{"formula": "hexagonal SiC", "sg": "P63mc", "case": "N on Si's site at the quadruple Shockley stacking fault (4,4) on (0001), 4H polytype, Zhdanov notation read towards the Si face, charge state +1, referenced to its bulk cubic site on the lower-energy side of the polar fault", "xc": "PBEsol on rescaled r2SCAN geometries (VASP)", "remark": "not checked against measurements; uncertain by about 0.01 eV from the potential step across the fault", "site energy (0.9 Å from the fault's middle towards the anion face, in hexagonal stacking) [eV]": 0.186, "site energy (1.6 Å from the fault's middle towards the cation face, in cubic stacking) [eV]": 0.103}